| Compound | Space group | System | Theory | CBM effective mass [mₑ] |
|---|---|---|---|---|
| HfGe2Si3N8 | Cm | +1.6% uniaxial strain along [001] | PBEsol | 0.36 |